Simulation summary

crystal; symmetry; functional; result
NaTiI4; P2/m; r2SCAN+U+rVV10; "computed single-layer band gap 1.80 eV; computed single-layer minimum direct Eg (same spin channel) 1.94 eV; computed single-layer band gap including spin-orbit interaction 1.61 eV"
CrTeBr; P3m1, No. 156; hybrid DFT (HSE06); computed single-layer band gap 1.28 eV